Simulation summary

HSE06+D3 gives pyrochlore Cd2Re2O7 a spin moment of Re of 0.96 μB.